When a surface Al atom (bonded to 3 O; level with the surface's top heavy atom; one of 7 alike) of bare α-Al2O3(0001) is calculated with PBEsol ΔSCF on r²SCAN+rVV10 geometries (remark: its calibration, in a metal, may not carry over), the core-level Al 2p3/2 binding energy (from the vacuum level, calibrated to one measured line) is 78.91 eV.
When a surface Al atom (bonded to 6 Ru and 4 Al, and to Ga of the adsorbate; 0.1 Å below the adsorbate-free surface's top heavy atom) beside intact adsorbed GaEt3 on clean RuAl(110) surface (coverage 1.00 × 10¹⁴ cm⁻²) is calculated with PBEsol ΔSCF on r²SCAN+rVV10 geometries (remark: its lab check passed, but had no case like this; partly dissociated, with a bond stretched by over 18%; its calibration, in a metal, may not carry over; at best metastable, as a reacted form is lower), the core-level Al 2p3/2 binding energy (from the Fermi level, calibrated to one measured line) is 71.88 eV.
When a surface Al atom (bonded to 6 Ni and 4 Al, and to Cl of the adsorbate; 0.1 Å below the adsorbate-free surface's top heavy atom; one of 3 alike) beside reacted WCl6 (split into Cl4W (on Al and Ni) and 2 × Cl (on Al and Ni)) on clean NiAl(110) surface (coverage 1.08 × 10¹⁴ cm⁻²) is calculated with r²SCAN ΔSCF on r²SCAN+rVV10 geometries (remark: its lab check passed, but had no case like this; its calibration, in a metal, may not carry over; other products may be lower), the core-level Al 2p3/2 binding energy (from the Fermi level, calibrated to one measured line) is 72.88 eV.
We ran HSE06 ΔSCF on r²SCAN+rVV10 geometries on a surface Al atom (bonded to 3 N, and to N of the adsorbate; 0.1 Å above the adsorbate-free surface's top heavy atom) beside the adsorbed product of the step SiMe3(NMe2) → SiMe3* + NMe2* on clean AlN(10-10) surface (coverage 1.08 × 10¹⁴ cm⁻²) (remark: its lab check passed, but had no case like this; its calibration, in a metal, may not carry over; the product may have lower forms) and found that its core-level Al 2p3/2 binding energy (from the vacuum level of the adsorbate-free surface, calibrated to one measured line) is 77.78 eV.